Computed values

CCHCHCHC(a) → CHCHCHC(a) + C(a) on the ruthenium (0001) surface
functional: optB88-vdW//rev-vdW-DF2
remark: the same calculation in rev-vdW-DF2 missed its lab check
activation barrier relative to the adsorbed reactant: 1.66 eV

cyclo[CH₂CHCHCHCHCH]* decomposition to C₆H₆* and adsorbed atomic hydrogen on the (110) surface of molybdenum
functional: optB88-vdW//rev-vdW-DF2
remark: the same calculation in rev-vdW-DF2 missed its lab check
activation barrier relative to the adsorbed reactant: 0.12 eV

the reaction CH2CHCHCH2O* → CH2CHCHCH2* + O* on Rh(111)
functional: rev-vdW-DF2
remark: this method missed its lab check
activation barrier relative to the adsorbed reactant: 0.70 eV